{"formula": "BaSrCoNiO₅", "sg": "Pmmm", "xc": "TPSS", "remark": "doubtful: it includes the strain energy of another functional's geometry", "Sr₂CoNiO₅–Ba₂CoNiO₅ mixing energy (P4/mmm endmembers as reference) [meV/atom]": 5.724}